Calculated properties

Calculations on an Al substitutional on Mg in MgZr4Cu (No. 123) (1 out of 4) with PET-OMat-S (machine-learned potential) yield an energy of substitution of -0.65 eV.
With DFT-HSE06, we obtain for an Al substitutional on Ge (site 1 of 2) in Ba4Ge2O (No. 11) (1 out of 8) an energy of substitution of 1.14 eV.
Calculations on an As substitutional on Te in WSTe (No. 187) (1 out of 8) with PET-OMAD-S+D3(BJ) (machine-learned potential) yield an energy of substitution of -0.01 eV.
With DFT-HSE06, we obtain for a Ge substitutional on Ga in AgGaSTe (No. 9) (1 out of 8) (remark: doubtful: it includes the strain energy of another functional's geometry) an energy of substitution of 2.01 eV.
With r²SCAN+rVV10, we obtain for a Zr substitutional on In (4-fold site) in In3AlSe6 (No. 8) (1 out of 12) (remark: doubtful: it includes the strain energy of another functional's geometry) an energy of substitution of -2.08 eV.
Calculations on Lu substituting for Ba in Ba2IrO4 (I4/mmm) (1 in 10) with DFT-HSE06 yield an energy of substitution of -1.74 eV.
Calculations on a Pd substitutional on Pt in Ru2PtCuAl2 (No. 123) (1 out of 4) with DFT-r2SCAN yield an energy of substitution of 0.22 eV.
With DFT (LDA), we obtain for an Al substitutional on Tl (site 1 of 2) in TlInBr3 (No. 146) (1 out of 6) (remark: doubtful: it includes the strain energy of another functional's geometry) an energy of substitution of 1.23 eV.
Calculations on a W substitutional on Zr in Zr2Ni2Au (No. 127) (1 out of 12) with WC (remark: doubtful: it includes the strain energy of another functional's geometry) yield an energy of substitution of 2.07 eV.
With r²SCAN+SOC, we obtain for an Au substitutional on Cu in MgCuO2 (No. 67) (1 out of 8) (remark: doubtful: it includes the strain energy of another functional's geometry) an energy of substitution of 2.50 eV.
With r²SCAN+rVV10, we obtain for a B substitutional on C (6-fold site) in UCrC2 (No. 62) (1 out of 16) an energy of substitution of 0.90 eV.
Calculations on Bi substituting for Cd (4-fold site) in NaCd4As3 (R-3m) (1 in 16) with rev-vdW-DF2 (remark: doubtful: it includes the strain energy of another functional's geometry) yield an energy of substitution of 0.99 eV.
Calculations on P substituting for Ge (site 3 of 6) in SnGe5 (P-4m2) (1 in 20) with r²SCAN+rVV10 yield an energy of substitution of 0.62 eV.
Calculations on a Hg substitutional on Au in Mg3Au2Zn (No. 123) (1 out of 16) with MS0 (remark: doubtful: it includes the strain energy of another functional's geometry) yield an energy of substitution of 0.74 eV.
With r²SCAN+rVV10, we obtain for a Cl substitutional on N in Mn6CN2 (No. 162) (1 out of 6) an energy of substitution of 2.84 eV.
Calculations on a Te substitutional on S (next to 1 Cd and 3 Hg) in MgCdHg6S8 (No. 111) (1 out of 16) with PBEsol+D3 (remark: doubtful: it includes the strain energy of another functional's geometry) yield an energy of substitution of 1.07 eV.
With DFT-PBEsol, we obtain for a Ga substitutional on Al (7-fold site) in SrCu2Al3 (No. 63) (1 out of 12) an energy of substitution of -0.12 eV.
With WC, we obtain for N substituting for C in Ta3Al2C (P4132) (1 in 4) (remark: doubtful: it includes the strain energy of another functional's geometry) an energy of substitution of -1.38 eV.
Calculations on a Cu substitutional on Pt (next to 2 Mo, 6 Ni and 4 Pt) in MoPt6Ni5 (No. 65) (1 out of 18) with BEEF-vdW (remark: doubtful: it includes the strain energy of another functional's geometry) yield an energy of substitution of 0.30 eV.
Calculations on a Na substitutional on Ca (next to 3 Ag, 6 P and 3 Zn) in Ca3Ag2Zn2P4 (No. 164) (1 out of 9) with DFT-r2SCAN yield an energy of substitution of 1.48 eV.
With optB86b-vdW, we obtain for a Ga substitutional on Si (next to 5 Ni, 2 Pd and 2 Pt) in PtPd2Ni5Si4 (No. 6) (1 out of 8) (remark: doubtful: it includes the strain energy of another functional's geometry) an energy of substitution of 0.19 eV.
Calculations on Se substituting for Br (next to 2 Lu) in a sheet of LuScS2Br2 (1 in 12) with r²SCAN+D3(BJ) (remark: doubtful: it includes the strain energy of another functional's geometry) yield an energy of substitution of 2.66 eV.
Calculations on an As substitutional on Si in cubic inverse perovskite Ca3SiO (1 out of 7) with r²SCAN+D3(BJ)-ATM yield an energy of substitution of -1.21 eV.
Calculations on Sn substituting for Ga in In2GaAlN4 (P-42m) (1 in 4) with DFT-PBEsol (remark: doubtful) yield an energy of substitution of 1.61 eV.
Calculations on Tl substituting for Cd (site 2 of 4) in Cd4S3Te (Pm) (1 in 16) with PET-OMat-S (machine-learned potential) yield an energy of substitution of 1.08 eV.
Calculations on a Ga substitutional on Sn in SnSSe (No. 186) (1 out of 8) with r²SCAN+D3(BJ) yield an energy of substitution of 0.74 eV.
With DFT-r2SCAN, we obtain for Sc substituting for Y in Mg3Y3CuZnAl (P-6) (1 in 9) an energy of substitution of 0.31 eV.
Calculations on a Cr substitutional on Mn in Nb6MnAl (No. 200) (1 out of 4) with DFT-PBEsol yield an energy of substitution of 0.40 eV.
Calculations on a Te substitutional on Cd in zinc-blende cadmium sulfide (1 out of 16) with DFT-HSE06 (remark: doubtful: it includes the strain energy of another functional's geometry) yield an energy of substitution of 3.16 eV.
With PET-MAD-S 1.6 (machine-learned potential), we obtain for an Ir substitutional on Ge in Ti5Ge3 (No. 193) (1 out of 12) an energy of substitution of 0.41 eV.
Calculations on Nb substituting for Al in delafossite AgAlO2 (R-3m) (1 in 13) with DFT-PBEsol yield an energy of substitution of 3.20 eV.
Calculations on a Hf substitutional on Ta in ScTaRuFe (No. 216) (1 out of 8) with DFT-r2SCAN yield an energy of substitution of -0.51 eV.